First-principles data

orthorhombic ordered Mg0.5Hg0.5S(010) (Pmc2_1), 14.0-Å-thick slab; SevenNet-0+D3(BJ) (machine-learned potential); surface formation energy 0.34 J/m²
tetragonal Cu1 Ni1 Zr4 (P4/mcc), neutral point defect V_Cu, pure-element reservoirs, 24-atom supercell; BEEF-vdW (remark: doubtful: it includes the strain energy of another functional's geometry); formation enthalpy 1.17 eV
triclinic Ag1 Al1 Br3 Cl1 (P1); r2SCAN; volume per atom 31.8 Å^3/atom
tetragonal Al1 Co1 Y2 (P4/mmm); WC (remark: doubtful: it includes the strain energy of another functional's geometry); formation energy -0.25 eV atom⁻¹